* FeLaBaAsO6 (space group No. 8): PBEsol electronic density of states near the Fermi level (within about 0.2 eV) 0.397 states/eV per atom, spin polarisation in the vicinity of the Fermi level -94.93 %, highest spin moment of any atom 3.558 μB
* intermetallic SrIn (space group No. 63): MS1 electronic density of states near the Fermi level (within about 0.2 eV) 0.531 states/eV per atom, Fermi velocity averaged over the Fermi surface 5.222 10⁵ m/s, ΔE relative to R-3m -112.0 meV/atom
* CoAsS3 (space group No. 12): rev-vdW-DF2 electronic density of states near the Fermi level (within about 0.2 eV) 0.062 states/eV per atom
* V6GePb (space group Pm-3), at 6 GPa: PBEsol electronic density of states near the Fermi level (within about 0.2 eV) 1.470 states/eV per atom